DFT results

According to r2SCAN-D4//ωB97X-D3(BJ), the gas-phase dissociative ionization e⁻ + HfCl4(NMe3) → HfCl3(NMe3)⁺ + Cl + 2 e⁻ (remark: not checked against measurements) has a thermochemical threshold at 0 K of 10.43 eV.

According to optB88-vdW//rev-vdW-DF2, the reaction Ru(C2H5)(Cp)* → Ru(Cp)* + C2H5* on Ru(10-11) (remark: the same calculation in rev-vdW-DF2 missed its lab check; the barrier may be far too high, as the path may not begin at the reactant's lowest pose) has an energy barrier for the surface reaction from the adsorbed initial state of 0.66 eV.